Relaxed structures from a DFT study of an O vacancy near the interface of orthorhombic HfO2(100) on amorphous SiO2

They can include metastable forms and reference structures, such as a clean host or a free molecule. Learned potentials proposed many of the starting structures, and made any amorphous part.

A periodic cell (Hf100O347Si74, charge +1, net moment 1 μB), relaxed in HSE06:
521
Lattice="11.312 11.2991 0 -11.2096 11.2991 0 0 0 25.829" pbc="T T T"
O -1.598 7.976 0.014
O -1.562 19.263 0.009
O -0.018 21.512 0.015
O 2.898 6.018 0.113
O -0.089 10.22 0.066
O -4.477 12.364 0.109
O -6.318 7.637 0.206
O 4.955 7.655 0.233
O -4.015 8.841 0.245
O 6.765 12.395 0.16
O 2.926 17.313 0.152
O 0.374 6.783 0.297
O 7.257 8.862 0.308
O -1.927 13.202 0.303
O 9.334 13.207 0.263
O 0.395 18.06 0.319
O -8.79 10.927 0.403
O 2.457 10.93 0.391
O -6.31 15.463 0.404
O 4.924 15.45 0.415
Hf -2.172 4.127 0.938
Hf 1.112 4.982 0.964
Hf -8.809 13.139 0.956
Hf 2.456 13.138 0.952
Hf -2.129 15.402 0.954
Hf 1.147 16.261 0.969
Hf -7.703 9.291 1.083
Hf 3.563 9.307 1.098
Hf -0.001 8.565 1.208
Hf -4.448 10.684 1.241
Hf 0.049 19.871 1.18
Hf 4.622 5.878 1.285
Hf 6.813 10.705 1.27
Hf -5.32 14.091 1.326
Hf 4.671 17.175 1.283
Hf -3.063 7.38 1.392
Hf -0.785 11.908 1.445
Hf 10.48 11.909 1.415
Hf 5.935 14.101 1.354
Hf -3.006 18.676 1.415
O -0.382 3.715 1.837
O -2.502 10.705 1.752
O 8.765 10.719 1.751
O -6.979 12.918 1.786
O 4.278 12.909 1.79
O -4.703 6.19 1.869
O 1.869 8.438 1.893
O -0.339 14.999 1.855
O -4.656 17.502 1.888
O 1.91 19.729 1.891
O 0.94 1.094 2.439
O 2.016 3.386 2.44
O -5.945 10.058 2.383
O 5.322 10.056 2.405
O -3.549 14.626 2.409
O 7.727 14.628 2.41
O 2.067 14.689 2.436
O 0.998 12.391 2.455
O -2.401 5.595 2.563
O 3.175 5.565 2.618
O -7.103 7.876 2.636
O -1.38 7.907 2.555
O -2.354 16.888 2.584
O 3.254 16.865 2.644
O -1.313 19.205 2.554
O 4.158 7.875 2.653
O -0.266 10.19 2.684
O -4.738 12.314 2.702
O 6.515 12.322 2.726
O -0.209 21.492 2.658
O 0.712 6.145 2.931
O 0.772 17.419 2.943
O -3.783 8.643 2.975
O 7.492 8.637 3.006
O -8.237 10.689 3.025
O 3.023 10.686 3.022
O -5.926 15.321 3.009
O 5.344 15.311 3.024
O -1.49 1.632 3.092
O -1.443 12.927 3.115
Hf 0.258 2.84 3.601
Hf -4.225 5.099 3.632
Hf 2.419 7.302 3.608
Hf -6.61 11.817 3.589
Hf 4.647 11.815 3.604
Hf 0.313 14.139 3.613
Hf -4.181 16.4 3.638
Hf 2.468 18.598 3.603
Hf -2.026 9.66 3.708
Hf 9.247 9.662 3.704
Hf 3.421 4.061 3.996
Hf -0.998 6.283 4.011
Hf -5.624 8.56 3.951
Hf 5.642 8.558 3.964
Hf -9.997 10.836 3.968
Hf 1.265 10.838 3.979
Hf -3.292 13.11 4.011
Hf 7.98 13.111 4.009
Hf 3.473 15.359 4.006
Hf -0.944 17.578 4.015
O -0.955 4.229 4.513
O -5.451 6.505 4.474
O 5.805 6.502 4.487
O 1.258 8.754 4.505
O -3.189 11.063 4.527
O 8.078 11.062 4.525
O -7.714 13.272 4.456
O 3.543 13.269 4.463
O -0.905 15.525 4.525
O 1.305 20.052 4.498
O 0.516 1.286 5.007
O -1.728 8.076 5.045
O -6.208 10.32 5.005
O 5.052 10.319 5.013
O 0.563 12.584 5.016
O -3.937 14.859 5.045
O 7.33 14.858 5.041
O -1.674 19.377 5.047
O 2.747 5.805 5.096
O 2.795 17.104 5.103
O 1.673 3.54 5.207
O -2.824 5.809 5.194
O -7.331 8.054 5.234
O 1.724 14.838 5.209
O -2.775 17.109 5.204
O -0.53 21.64 5.241
O 3.931 8.054 5.251
O -0.586 10.339 5.251
O -5.053 12.6 5.299
O 6.213 12.597 5.305
O 0.179 6.516 5.717
O -4.334 8.798 5.671
O 6.924 8.797 5.684
O -8.802 11.051 5.71
O 2.463 11.051 5.715
O 9.188 13.326 5.744
O -6.554 15.554 5.712
O 4.712 15.554 5.711
O 0.229 17.815 5.721
O -2.085 13.327 5.753
Hf 0.124 19.9 6.249
Hf -2.191 4.073 6.273
Hf 4.553 6.321 6.263
Hf 0.073 8.599 6.252
Hf -4.439 10.855 6.259
Hf 6.828 10.853 6.264
Hf -8.914 13.096 6.254
Hf 2.345 13.094 6.263
Hf -2.145 15.374 6.279
Hf 4.606 17.622 6.255
Hf 1.358 5.113 6.643
Hf -3.179 7.4 6.577
Hf -7.626 9.642 6.591
Hf 3.637 9.642 6.604
Hf -0.893 11.93 6.595
Hf 10.374 11.928 6.593
Hf -5.381 14.172 6.647
Hf 5.886 14.169 6.644
Hf 1.408 16.413 6.642
Hf -3.126 18.701 6.584
O -4.864 6.21 7.103
O 1.906 8.537 7.142
O -4.821 17.519 7.116
O 1.964 19.824 7.124
O -0.363 3.966 7.16
O -2.629 10.795 7.166
O 8.641 10.792 7.163
O -7.099 13.039 7.175
O 4.163 13.043 7.181
O -0.314 15.263 7.161
O 0.829 1.14 7.573
O -1.403 7.934 7.624
O -5.872 10.207 7.628
O 5.39 10.209 7.629
O 0.872 12.435 7.572
O -1.349 19.233 7.627
O 3.138 5.651 7.678
O -3.611 14.734 7.703
O 7.659 14.728 7.694
O 3.193 16.942 7.671
O -2.516 5.666 7.808
O -6.999 7.946 7.834
O -0.271 10.173 7.799
O -2.475 16.97 7.818
O -0.211 21.475 7.795
O 1.986 3.384 7.91
O 4.254 7.955 7.858
O -4.716 12.458 7.946
O 6.552 12.456 7.943
O 2.037 14.675 7.905
O 0.766 6.243 8.336
O -3.766 8.535 8.324
O 7.496 8.533 8.332
O 0.816 17.539 8.335
O -1.519 1.741 8.41
O -8.193 10.781 8.357
O 3.069 10.786 8.368
O -1.475 13.04 8.419
O -5.979 15.247 8.416
O 5.29 15.24 8.411
Hf 2.546 18.7 8.847
Hf 0.187 2.87 8.918
Hf -4.341 5.192 8.879
Hf 2.496 7.4 8.866
Hf -2.075 9.702 8.85
Hf 9.192 9.699 8.857
Hf -6.495 11.943 8.925
Hf 4.779 11.937 8.924
Hf 0.23 14.173 8.917
Hf -4.305 16.507 8.893
Hf -10.04 10.782 9.127
Hf 1.217 10.769 9.123
Hf -1.093 6.394 9.155
Hf -1.045 17.694 9.16
Hf 3.41 4.032 9.339
Hf -5.588 8.675 9.264
Hf 5.676 8.67 9.285
Hf -3.319 13.227 9.323
Hf 7.956 13.209 9.323
Hf 3.465 15.315 9.324
O 1.264 20.033 9.64
O -5.577 6.579 9.672
O 5.655 6.579 9.692
O 1.2 8.719 9.656
O -0.983 4.331 9.808
O -0.953 15.629 9.797
O 8.245 11.212 9.948
O -3.01 11.225 9.961
O 3.581 13.246 9.987
O -7.689 13.258 9.971
O 0.638 1.219 10.081
O 0.701 12.512 10.067
O 2.715 5.825 10.25
O -1.712 8.133 10.206
O -6.114 10.44 10.219
O 5.171 10.443 10.208
O 2.783 17.111 10.229
O -1.649 19.436 10.217
O -0.602 10.338 10.33
O -0.54 21.641 10.331
O -2.886 5.945 10.361
O -3.949 15.009 10.387
O 7.329 14.994 10.379
O -2.841 17.259 10.378
O -7.389 8.168 10.506
O 1.594 3.535 10.598
O 3.858 8.193 10.57
O 6.222 12.749 10.599
O -5.053 12.757 10.596
O 1.645 14.832 10.579
O -0.009 6.545 11.002
O -4.306 8.925 10.954
O 6.972 8.915 10.954
O -6.59 15.602 11.049
O 4.696 15.587 11.032
O 0.055 17.84 10.986
O -2.148 2.196 11.129
O -8.996 10.813 11.101
O 2.224 10.783 11.11
O -2.117 13.508 11.134
Hf 4.428 6.402 11.448
Hf 0.105 8.633 11.403
Hf 4.499 17.678 11.405
Hf 0.172 19.93 11.405
Hf -2.25 4.253 11.457
Hf -9.044 12.847 11.482
Hf 2.212 12.826 11.469
Hf -2.212 15.57 11.462
Hf -4.572 10.938 11.641
Hf 6.706 10.91 11.64
Hf -1.306 11.708 11.63
Hf 9.994 11.703 11.654
Hf 1.217 5.253 11.834
Hf -3.086 7.525 11.789
Hf 1.298 16.565 11.808
Hf -3.011 18.835 11.832
O -4.9 6.333 12.138
Hf 5.944 14.32 12.064
Hf -5.326 14.351 12.082
O 6.347 6.353 12.156
O 1.762 8.224 12.342
Hf -7.929 9.453 12.28
O 1.864 19.49 12.268
Hf 3.268 9.486 12.379
O -0.383 15.296 12.44
O -0.452 3.971 12.488
O 0.289 1.476 12.586
O -2.842 11.039 12.578
O 8.434 11.045 12.566
O 0.312 12.775 12.553
O 2.965 5.829 12.826
O -1.446 8.183 12.838
O 3.079 17.073 12.805
O -2.507 5.782 12.941
O -0.321 10.308 12.912
O 3.467 12.184 12.936
O -7.759 12.323 12.946
O -1.332 19.445 12.86
O -0.241 21.576 12.904
O -6.111 10.367 13.046
O -2.45 17.082 12.965
O -6.655 7.715 13.133
O 5.153 10.304 13.052
O 6.097 12.528 13.091
O -5.145 12.569 13.101
O 1.895 3.29 13.231
O 4.582 7.701 13.213
O 1.962 14.539 13.185
O -3.758 15.09 13.197
O 7.5 15.076 13.196
Si 0.343 14.177 13.318
Si 0.288 2.865 13.384
Si -5.183 7.194 13.55
O -3.986 8.222 13.547
O 7.273 8.242 13.539
O 4.569 14.633 13.539
Si 6.08 7.206 13.577
O -6.67 14.737 13.569
Si 4.814 11.759 13.738
O 0.871 17.1 13.744
O 0.762 5.82 13.764
Si -6.445 11.819 13.753
Si -1.016 9.283 13.952
Si -0.874 20.538 13.99
Si -3.469 5.134 14.094
Si -3.409 16.432 14.123
O -8.527 9.811 14.161
Si 2.227 6.118 14.319
O 2.613 9.827 14.289
Si 3.202 14.747 14.336
Si 2.346 17.37 14.291
Si 3.16 3.524 14.352
O -4.81 5.967 14.588
O -4.734 17.283 14.611
O -0.243 2.674 14.846
O 0.178 8.68 14.833
O -0.172 14.033 14.788
O 0.39 19.982 14.81
O 9.211 9.573 15.101
O -2.134 9.654 15.088
O 2.943 16.118 15.137
O 2.879 4.893 15.155
Si 1.732 8.884 15.229
O 2.61 18.68 15.173
Si 1.962 20.172 15.162
O 2.404 7.411 15.264
O -2.568 5.019 15.434
O 4.744 11.863 15.367
O -6.47 11.979 15.384
O 2.854 13.573 15.408
O -8.361 13.667 15.444
O -2.524 16.255 15.464
O 0.247 11.592 15.944
O -10.73 11.604 15.972
Si -0.213 13.143 16.106
Si -0.168 1.76 16.172
Si 4.07 13.014 16.309
Si -7.136 13.133 16.343
O -1.839 7.407 16.501
Si -2.377 8.917 16.488
O -1.778 13.03 16.459
O 5.067 14.291 16.461
O -6.162 14.435 16.538
O -1.711 18.627 16.46
O 9.604 12.807 16.581
Si -1.976 20.229 16.599
Si -1.902 5.776 16.697
Si -1.822 17.04 16.706
O 1.894 20.781 16.684
O 1.454 9.465 16.787
O -0.422 16.292 17.043
O -0.488 5.08 17.052
O -3.878 9.057 17.098
Si 0.68 21.75 17.132
Si 0.356 10.557 17.171
O 0.615 13.926 17.242
O 7.528 14.229 17.232
O 0.579 2.678 17.273
O 7.82 9.164 17.399
O -0.736 20.965 17.359
O -3.782 14.277 17.46
O -1.369 9.924 17.589
Si 6.055 14.674 17.667
O 3.612 12.613 17.823
O -7.604 12.714 17.844
Si -2.495 13.447 17.833
Si 8.769 13.404 17.815
Si -5.236 14.858 17.79
O -2.72 5.53 18.045
Si -0.205 3.838 18.08
Si -0.133 15.089 18.094
O 6.055 16.237 18.06
O -2.606 16.777 18.079
O -5.144 16.432 18.163
O -10.325 11.28 18.493
O 0.569 11.44 18.494
O -1.561 3.113 18.628
Si -4.468 8.763 18.626
O -2.882 12.039 18.551
O 8.199 12.191 18.691
O -1.456 14.331 18.697
Si -4.066 5.672 18.878
Si 7.186 8.9 18.886
O -4.335 7.232 18.959
Si -2.26 10.646 19.002
O 5.592 13.84 18.967
Si -3.879 17.075 18.991
O -5.966 9.096 19.129
O -5.744 14.036 19.073
O 5.591 9.098 19.223
O -3.841 18.649 19.228
O 0.67 4.329 19.316
Si -7.054 13.136 19.328
Si 4.224 13.05 19.285
O 0.754 15.57 19.32
O -3.382 9.624 19.476
O 1.342 6.88 19.633
O 1.285 18.148 19.673
O 0.922 9.423 19.858
O 8.004 9.86 19.901
Si 0.366 10.896 20.021
Si 8.587 11.357 20.011
O 0.534 20.622 20.021
Si 0.464 22.22 19.978
O 4.598 11.725 20.097
O -6.611 11.791 20.072
O -1.236 10.811 20.203
O 10.167 11.38 20.206
Si 1.196 5.427 20.34
O 3.319 13.925 20.326
O -3.849 5.092 20.355
O -8.262 8.688 20.434
O -7.958 13.955 20.411
O -3.752 16.365 20.426
Si 1.219 16.685 20.36
Si 1.688 8.188 20.517
O 3.247 8.57 20.458
Si -6.663 8.759 20.587
Si 4.837 8.768 20.638
Si 1.513 19.488 20.553
O 2.665 5.1 20.889
O 2.701 16.37 20.88
O -9.964 11.629 21.111
O 5.135 15.575 21.134
O 0.961 11.801 21.168
O -6.107 15.614 21.249
O -6.101 7.417 21.297
O 7.972 12.122 21.263
Si 3.574 3.903 21.436
O 5.402 7.438 21.357
Si 3.618 15.158 21.376
O 0.214 5.554 21.622
Si -6.442 11.465 21.648
Si 6.616 15.903 21.64
O -6.22 9.881 21.658
O 5.127 9.922 21.744
Si 4.695 11.465 21.697
Si -4.605 15.913 21.719
O 0.25 16.748 21.659
O 1.009 8.004 21.981
O 1.015 19.209 22.065
O 7.316 14.566 22.186
O -5.191 12.252 22.282
Si -3.743 12.983 22.303
O -3.911 14.586 22.295
O 3.264 11.675 22.356
O 5.72 12.459 22.446
Si 7.251 12.975 22.385
O -7.762 11.835 22.46
Si -9.364 11.94 22.564
Si 1.715 11.97 22.588
O -4.808 5.748 22.778
Si 0.461 6.677 22.773
Si -5.823 7.013 22.85
Si 0.47 17.873 22.814
Si 5.553 7.022 22.914
O -4.676 17.034 22.884
O 3.349 3.714 23.032
O 3.426 14.941 22.975
O 1.443 2.103 23.131
O 1.438 13.448 23.16
O 4.131 6.749 23.609
O -0.885 6.785 23.649
O 4.113 17.998 23.612
O -5.098 8.2 23.705
O -9.896 10.858 23.657
O 1.197 10.883 23.671
O -3.023 12.677 23.741
O -0.887 18.002 23.664
O 1.656 6.317 23.771
O 6.257 8.211 23.775
O 8.07 12.704 23.755
O 1.655 17.519 23.833
Si 2.519 2.857 24.13
Si 2.577 14.156 24.12
Si 2.862 6.994 24.624
Si 2.861 18.257 24.641
O 3.372 13.039 24.944
O -7.869 13.071 24.973
O 2.693 8.51 25.148
O 2.701 19.78 25.148
Si -1.092 6.443 25.24
Si -5.39 8.668 25.208
Si -10.076 11.054 25.233
Si -3.274 13.207 25.228
Si 7.951 13.231 25.249
Si 5.898 8.687 25.255
Si 1.145 11.064 25.26
Si -1.068 17.713 25.262
O 1.862 3.577 25.484
O -0.605 4.805 25.503
O 1.941 14.879 25.481
O -0.568 16.074 25.521
O -6.058 10.09 25.599
O 5.223 10.111 25.623
O -3.773 14.701 25.589
O 7.474 14.731 25.609
O 0.606 1.219 25.738
O -2.644 5.895 25.786
O 0.64 12.532 25.767
O -2.608 17.175 25.822
